Computed values

Task: estimate the WC result for HfTe₂ (P6₃mc) (+0.8% biaxial strain in the (0001) plane).
Answer: computed band gap E_g 0.00 eV

Q: What does sX-LDA give for Hg₂PdK₂Cl₈ (C2/m) (-1.5% biaxial strain in the (100) plane)?
A: The computed band gap E_g is 3.33 eV.

Task: estimate the r2SCAN result for Mn3Rh (P-4m2) (+3.6% shear strain between [001] and [110]).
Answer: computed band gap E_g 0.00 eV

Task: estimate the MS-B86bl result for SnHgN₂ (I4̄2d).
Answer: computed band gap E_g 0.00 eV

Q: What does r2SCAN give for Fe3Pd3Pt2Ni2 (Pm) (+5.4% shear strain between [100] and [010])?
A: The computed band gap E_g is 0.00 eV.

Task: estimate the HSE06+D3 result for ScBr2I (C2/m) (-2.4% biaxial strain in the (001) plane).
Answer: computed band gap E_g 3.54 eV

Q: What does PBEsol give for Zr3O (R-3c) (+0.75% uniaxial strain along [11-20])?
A: The computed band gap E_g is 0.00 eV.

Task: estimate the LDA result for NiRuNbHf (P4mm).
Answer: computed band gap E_g 0.00 eV